We ran B3LYP-D4/C-PCM with 12 explicit outer waters on [Pd(C3H4N2)2(H2O)2]²⁺(aq) (square planar, singlet, ligand bound by 2 ring N, protonated at ring N ×2; ligand, in any protonation state: imidazole) (remark: a structure keeps a stray imaginary mode) and found that its mean bond length from Pd to the ligand's ring N is 1.994 Å, its mean bond length from Pd to water is 2.065 Å, its number of hydrogen bonds donated to the outer waters is 6 and its number of hydrogen bonds accepted from the outer waters is 1. We ran DFT-PBEsol on the band of the bend of OH bonded to Ga and In (the 2nd highest in wavenumber of 3 such; one mode per cell) at the reacting site after the step O-H* + O-AlCl2* → (O)2AlCl* + HCl (earlier: AlCl3 monomer binds at O-H and loses Cl as HCl) on amorphous InGaZnO4 with 6.9 OH/nm² (A_cell = 1.2 nm²) (remark: such values missed their lab check in r2SCAN+rVV10; one small patch, and a learned potential made the glass; other bonds also changed, which the equation doesn't show; the product may have lower forms) and found that its harmonic wavenumber is 987 cm-1. When Au on In's site in bixbyite In2O3 (Ia-3) (charge +1, spin 1/2, on the In site with 6 O at a mean 2.18 Å, about Ci symmetry, nucleus: Au with 6 O at 2.03 to 2.27 Å, part of the defect and with the most spin) is calculated with DFT-HSE06 (remark: transition-metal guests' couplings missed their lab check; this charge is never the stable one; the orbital term is left out, and may be large), the principal ¹⁹⁷Au hyperfine value (smallest in size) is -10.5 MHz, the principal ¹⁹⁷Au hyperfine value (middle in size) is -55.3 MHz, the principal ¹⁹⁷Au hyperfine value (largest in size) is -65.1 MHz and the core-polarization part of the isotropic ¹⁹⁷Au hyperfine coupling is -69.7 MHz. We ran TASK on near-interface H interstitial in HfSiO4/Si(001) (amorphous HfSiO4 against the lower Si(001) face, interface 2, 0.2 Å into the HfSiO4, with 1 O bond(s) at charge +1 and 1 Si bond(s) at charge -1) (remark: one site in one model; shallow levels aren't counted; its depth differs with its charge) and found that its stable charge with the Fermi level at the VBM of Si is 1 e and its stable charge with the Fermi level at the CBM of Si is -1 e. We ran r2SCAN+rVV10 on the band of the bend of CH bonded to two C and Hf (mixed with the C-C stretch of CH bonded to two C and Hf; the 2nd highest in wavenumber of 4 such; 6 modes per cell) at the reacting site after the step O-H* + Hf(MeCp)2Me(OMe) → O-Hf(MeCp)2Me* + MeOH on (101) surface of α-cristobalite SiO2 with 4.9 Q³ silanols/nm² (A_cell = 1.6 nm²) (remark: not checked against measurements; the product may have lower forms) and found that its infrared intensity (per cell, field normal to the surface) is 22 km/mol. We ran DFT-r2SCAN on a free-standing 1.43 nm thick (11-20) film of Cu2Al3 (P-3m1) (7 atomic layers, 300 K, current along [1-100]) (remark: not checked against measurements) and found that its ballistic conductance per width is 8.84 G₀/nm, its ballistic conductance per cross-sectional area is 0.478 ×10¹⁵ S/m², its ratio to the bulk's ballistic conductance per area is 0.855 and its ratio to the bulk's conductivity (at the same constant relaxation time) is 0.635. When CO2 adsorbed on Ru(10-15) precovered with 8.9 CO per nm² (1.35 nm² cell) is calculated with rev-vdW-DF2 (remark: the layer rearranges into a higher form than its reference, and a lower one may exist; the search may have missed a lower arrangement of the layer), the shortest bond from adsorbate O to surface Ru is 2.11 Å, the shortest bond from adsorbate C to surface Ru is 2.10 Å and the longest O-C bond length within the adsorbate is 1.33 Å. We ran B3LYP-D4/C-PCM on the third intermediate (INT3) in the aqueous cleavage of the Si-N bond of SiF3-NHSi(NH2)3, a silicon nitride cluster model, by the OH⁻ anion (3 further explicit waters, etchant at 1 mol/L, associative path; at this point: adduct) and found that its Si-N distance (bond to the leaving group) is 2.084 Å, its Si-O distance (new bond) is 1.585 Å and its angle between the new bond and the bond to the leaving group is 92 degrees. We ran HSE06 on r2SCAN geometries on an O atom (bonded to 3 In and 1 Ga; 3.12 Å from the defect) at an O vacancy with one H 2.6 Å away (charge -1; as H on metal; the missing O was bonded to 3 In and 1 Zn; the metals nearest to the vacant site are Ga at 1.7 Å, In at 1.7 Å, In at 2.5 Å, In at 2.9 Å and Zn at 3.2 Å) in amorphous In-Ga-Zn oxide (In:Ga:Zn = 4:1:1) (remark: such values missed their lab check; a learned potential made the glass; metals trap two of the electrons, and in HSE06 such forms are almost never as stable as charge +1; the sign means little, as η is near 1) and found that its quadrupole coupling C_Q of ¹⁷O is 2.68 MHz. When the ligand transfer F* + NbCl5 → Cl* + NbFCl4, which hands Cl to a top Li atom (originally bonded to 5 F) on LiF (100) (A = 1.18 nm² per surface cell) is calculated with transition-state theory on rev-vdW-DF2//r2SCAN+rVV10 (remark: r2SCAN+rVV10 missed its lab check on barriers; a higher saddle may lie on the way; a lower path may exist; the products lie above the transition state; this method's largest rise lies between other states), the log10 of the rate of crossing the barrier in s⁻¹ (from the gas at 1 Torr, per free site, 150 °C) is 2.5, the log10 of the rate of crossing the barrier in s⁻¹ (from the gas at 1 Torr, per free site, 250 °C) is 2.1, the log10 of the rate of crossing the barrier in s⁻¹ (from the gas at 1 Torr, per free site, 350 °C) is 1.9, the log10 of the rate constant of crossing the barrier in s⁻¹ (from the adsorbed state, 150 °C) is 4.0, the log10 of the rate constant of crossing the barrier in s⁻¹ (from the adsorbed state, 250 °C) is 5.7 and the log10 of the rate constant of crossing the barrier in s⁻¹ (from the adsorbed state, 350 °C) is 6.8. We ran r2SCAN+rVV10 on a shorted capacitor of polar (Pca21) Hf0.5Zr0.5O2 (001) between RuAl(110) electrodes (10 cation planes thick, ordered alloy, CsCl-type RuAl strained to fit the film, abrupt single-domain model, polarization counted from cubic fluorite, at the interface that the polarization points toward) (remark: not checked against measurements; the film reconstructed here) and found that its distance from the film's outermost cations to the electrode's first plane is 2.42 Å, its buckling of the electrode's first plane is 0.53 Å, its Bader charge of the nearer half of the electrode is 0.58 e/nm², its mean Bader charge of the film's outermost O is -1.38 e and its greatest height of the film's O beyond its outermost cations is 0.91 Å. When Al on Si's site next to P on Si's site in HfSiO4 (I41/amd) (charge +1, spin 1/2, about Cs symmetry, nucleus: Hf with 8 O at 2.06 to 2.29 Å, 2.2 Å from the atom with the most spin) is calculated with PBEsol on HSE06 geometries, the net spin on the atom (in its Voronoi cell) is -0.007 electrons. When Pd migration by the vacancy mechanism in Ti2AlC (P63/mmc) (on Al's site, paired with a vacancy of Al) is calculated with DFT-r2SCAN (remark: this method missed its lab check; diffusion in real samples may be far faster), the activation energy of diffusion with equilibrium vacancies (against bulk Al) is 3.77 eV. When the reaction SnCl2(g) + H* → SnHCl2* (insertion in a surface bond) at a surface Sn atom next to Ge on hydrogen-terminated Ge(001)-2×1 surface (lateral cell area of 2.56 nm²) is calculated with transition-state theory on RPBE//r2SCAN+rVV10 (remark: not checked against measurements), the log10 of the rate of crossing the barrier in s⁻¹ (from the gas at 1 Torr, per free site, 300 °C) is -9.1, the log10 of the rate of crossing the barrier in s⁻¹ (from the gas at 1 Torr, per free site, 400 °C) is -7.6 and the log10 of the rate of crossing the barrier in s⁻¹ (from the gas at 1 Torr, per free site, 500 °C) is -6.4. When the S_{O}–Li_{Zn} complex in wurtzite ZnO (P63mc) (charge 0, spin 1/2, about Cs symmetry, nucleus: O with 1 Li at 1.87 Å and 3 Zn at 1.94 to 1.95 Å, 3.19 Å from the atom with the most spin, mean of 2 alike) is calculated with DFT-HSE06 (remark: this charge is never the stable one), the net p spin on the atom (in its PAW sphere) is 0.043 electrons. We ran DFT-PBEsol on the band of the Si-H stretch of SiH bonded to three Si (one mode per cell) at the reacting site after the step Ge2H6(g) → Ge2H5* + H* (at the two atoms of one dimer (bare Si and bare Si)) on (2×1) Si(001) with H termination everywhere else (A_cell = 2.4 nm²) (remark: not checked against measurements; the product may have lower forms) and found that its infrared intensity (per cell, field normal to the surface) is 11 km/mol.